Calculated properties

Within SevenNet-0 (machine-learned potential), LuScAl2O6 [P4/mmm] is found to have a lowest optical phonon at the zone centre (negative if imaginary) of -272.1 cm⁻¹.
Within PBE+D3(BJ), hexagonal ReSSe [No. 187] is found to have a lowest optical phonon at the zone centre (negative if imaginary) of 29.69 cm⁻¹.
tetragonal BaFCl [No. 129] (on the lattice of SrFCl) was studied in r2SCAN meta-GGA, where its lowest optical phonon at the zone centre (negative if imaginary) equals 87.64 cm⁻¹.
LaOBiTe2 [P4/nmm] was studied in r2SCAN+rVV10, where its lowest optical phonon at the zone centre (negative if imaginary) equals 20.03 cm⁻¹.
Within DFT (PBEsol), rhombohedral YInO3 [No. 155] (on the lattice of YScO3) is found to have a lowest optical phonon at the zone centre (negative if imaginary) of 143.3 cm⁻¹, a mean electronic relative permittivity of 4.430, a long-wavelength refractive index (mean over directions) of 2.105 and a birefringence (extraordinary less ordinary index) of -0.088.
hexagonal YAg2 [No. 191] (on the lattice of YGa2) was studied in MACE-MPA-0 (machine-learned potential), where its lowest optical phonon at the zone centre (negative if imaginary) equals -63.66 cm⁻¹.
Hf3Zr4N7 [C2/m] was studied in PET-OMat-S (machine-learned potential), where its lowest optical phonon at the zone centre (negative if imaginary) equals 91.54 cm⁻¹.
monoclinic AlGaPSb [No. 6] was studied in DFT (PBEsol), where its lowest optical phonon at the zone centre (negative if imaginary) equals 51.50 cm⁻¹.
tetragonal KInSe2 [No. 115] was studied in WC, where its lowest optical phonon at the zone centre (negative if imaginary) equals 35.30 cm⁻¹.
Within MACE-MPA-0 (machine-learned potential), ScNbH2 [Pmmm] (+0.8% uniaxial strain along [100]) is found to have a lowest optical phonon at the zone centre (negative if imaginary) of 121.1 cm⁻¹.
Within PET-OMAD-S (machine-learned potential), hcp Cd [No. 194] (-4.5% biaxial strain in the (0001) plane, other dimensions held) is found to have a lowest optical phonon at the zone centre (negative if imaginary) of 46.71 cm⁻¹.
Sc3InGa2N6 [P3m1] (-3.6% biaxial strain in the (0001) plane) was studied in DFT (PBEsol), where its lowest optical phonon at the zone centre (negative if imaginary) equals 79.87 cm⁻¹.